formula	space group	case	theory	remark	result
Mg2ZrO4	C2/m	-	MVS	-	CBM effective mass 0.91 m0
MnPt3Cu	Cmcm	(110) surface, 7.6 Å film	r2SCAN+rVV10	not the ground state; doubtful: it includes the strain energy of another functional's geometry	surface energy σ 2.47 J m⁻²
CdAg2SiSe4	I-42m, tetragonal	Zn substituting for Cd, 1 of 4 replaced	DFT-HSE06	-	calculated widest gap in the density of states around E_F 1.339 eV; calculated ε(lowest unoccupied) − ε(highest occupied) 1.339 eV
RhMnP	P31m, trigonal	Ru substituting for Rh, 1 of 9 replaced	DFT-HSE06	-	DOS within ~0.4 eV of E_F 0.346 states/eV per atom; spin polarization ratio near the Fermi energy -16.66 %; total magnetic moment per cell 31.64 μB; maximum atom-resolved spin moment 3.975 μB